Simulation summary

* delafossite EuCuO₂: r2SCAN calculated VBM–CBM gap 0.0 eV